First-principles data

Q: What does BEEF-vdW give for Ni₂Nb(101̄0) in P6₃/mmc (12.3 Å film)?
A: The density of electronic states g(E) within roughly 0.2 eV on either side of the Fermi level is 1.356 states/eV per atom.

Task: estimate the mBEEF result for neutral interstitial Sn in SnGa₂Mg₃O₈ in Cm (28-atom cell).
Answer: computed width of the largest electronic gap close to EF 1.080 eV and computed highest occupied to lowest unoccupied eigenvalue gap 1.080 eV

Task: estimate the PET-OMat-S (machine-learned potential) result for Co₂Sc₇S₂(0 1 0) in Imm2 (13.5 Å film).
Answer: surface energy 1.67 J m⁻²

Task: estimate the PBEsol result for the (110) surface of CaGaI3 in C2/m (6.5 Å film).
Answer: computed smallest valence-to-conduction band gap at the same k-point 3.038 eV